crystal, space group, case, functional, remark, isotropic part of the zinc-67 hyperfine coupling [MHz], b(⁶⁷Zn) (hyperfine convention A∥ = a + 2b) [MHz]
O1 Zn1, -, "lithium–vacancy complex (Li_Zn–V_Zn), charge -1, spin 1, about C1 symmetry, nucleus: Zn with 4 O at 1.94 to 2.00 Å, 5.33 Å from the atom with the most spin", hybrid DFT (HSE06), the isotropic part lacks core polarization, -9.08, -0.83
diamond cubic Si, Fd-3m, "Zn on Si's site next to interstitial Cr, charge 0, spin 2, about Cs symmetry, nucleus: Zn with 4 Si at 2.28 to 2.53 Å and 1 Cr at 2.45 Å, part of the defect, 2.45 Å from the atom with the most spin", PBEsol on HSE06 geometries, the isotropic part lacks core polarization, 2.37, -1.06